Calculated properties

With harmonic transition-state theory on optB88-vdW//rev-vdW-DF2, we obtain for *NH3 → *NH2 + *H on CO*-precovered Rh(111), 9.9 CO* nm⁻² (lateral cell area: 1.01 nm²) (remark: the same calculation in rev-vdW-DF2 missed its lab check on clean surfaces' barriers) a log10 k_fwd (s⁻¹) at 200 °C of -5.4, a log10 k_fwd (s⁻¹) at 300 °C of -2.1, a log10 k_fwd (s⁻¹) at 400 °C of 0.2, a base-10 logarithm of the per-site reverse rate constant in s⁻¹ at 300 °C and unit coverages of 6.2 and a log10(reaction probability per collision from the gas) at 300 °C, site blocking by the layer ignored of -6.1. With LAK on r2SCAN geometries, we obtain for β-Ga2O3 (space group C2/m) doped with 3.2×10²¹ cm⁻³ Se (5.56% substitution on the O sublattice) (dopants neutral and periodically arranged, site beside 3 Ga, 1 of which tetrahedral, cell fixed at undoped r2SCAN, no SOC) (remark: not checked against measurements; the valence band edge is ill-defined) a calculated ⟨E_IB⟩ − E_V of the lowest gap impurity band of 0.13 eV, a calculated E_min(IB) − E_VBM for the lowest in-gap impurity band of -0.34 eV, a calculated top of the lowest impurity-state band in the gap above the valence band maximum of 0.48 eV, a filling fraction of the lowest-lying in-gap impurity band of 100 %, a Se-projected weight of the lowest gap impurity band of 26 % and a fraction on the neighbours of Se of the lowest impurity band in the gap of 11 %. Calculations on the Mn-decorated bcc Mo Σ11(113)[1-10] symmetric tilt GB (occupying Mo lattice sites, 3.04 solutes per nm²) with r2SCAN + Landauer transport (remark: this method missed its lab check on pure metals' clean boundaries; the functionals differ widely on the added resistance; what a magnetic solute adds depends strongly on the functional; the functionals differ on the solute's moment; may not be converged) yield a spin-up RA product of 2.07 fΩ m² and a spin-down areal resistance of 1.83 fΩ m². With detailed balance with unit sticking on rev-vdW-DF2, we obtain for CH4 adsorbed on the Ir (100) facet (remark: this method missed its lab check on binding energies) a log10 of the desorption rate constant in s⁻¹ at 200 °C of 11.2, a log10 of the desorption rate constant in s⁻¹ at 300 °C of 11.3 and a log10 of the desorption rate constant in s⁻¹ at 400 °C of 11.3. With r2SCAN+rVV10//rev-vdW-DF2, we obtain for AlH3 on aluminum-terminated D0₂₃-structured ZrAl3(110) (remark: the same calculation in rev-vdW-DF2 missed its lab check on binding energies) an adsorption Gibbs free energy ΔG_ads(T, p) at T = 200 °C and p = 10 Pa, harmonic approximation of -1.22 eV, an adsorption Gibbs free energy ΔG_ads(T, p) at T = 300 °C and p = 10 Pa, harmonic approximation of -0.97 eV and an adsorption Gibbs free energy ΔG_ads(T, p) at T = 400 °C and p = 10 Pa, harmonic approximation of -0.73 eV. With LAK on r2SCAN geometries, we obtain for an O atom (bonded to 2 In and 2 Zn; 3.76 Å from the defect) at interstitial H (charge -1; as H on metal; nearest metals Zn at 1.6 Å, In at 2.2 Å, Zn at 2.4 Å, Zn at 3.1 Å and In at 3.3 Å) in amorphous In-Zn oxide (In:Zn = 1:2) (remark: such values missed their lab check; a learned potential made the glass; usually not the lowest form at this charge) a ¹⁷O quadrupole coupling constant (C_Q) of 1.97 MHz. With HISS, we obtain for a •As≡Ga2Al dangling bond with an added F, near the Al2O3/GaAs(001) interface with As termination (in GaAs, 1.0 Å from the lower As-terminated GaAs(001)/Al2O3 interface (no. 2)) (remark: one site in one model; the site was built around H, so may be tight; a lower structure may be missing; the passivant doesn't stay bonded at the defect; includes a wider rearrangement of the stack; the defect moves or rebonds away from this site; not checked against measurements) a final-minus-initial energy of the passivation reaction, exchanging atoms with molecular F2, at E_F = E_v + E_g/2 of GaAs of -3.62 eV and a passivation reaction energy (negative if exothermic) from HF, releasing 1/2 H2, Fermi level at mid-gap of GaAs of -0.58 eV. With HSE06 hybrid DFT, we obtain for a Sc dopant on an Al site adjacent to a B dopant on an Al site in aluminum nitride (AlN) (charge +1, spin 1/2, about Cs symmetry, nucleus: Sc with 4 N at 2.03 to 2.12 Å, part of the defect, 3.01 Å from the atom with the most spin) an integrated spin magnetization in the atom's Voronoi volume of -0.001 electrons and an integrated d spin density inside the atomic PAW sphere of -0.001 electrons.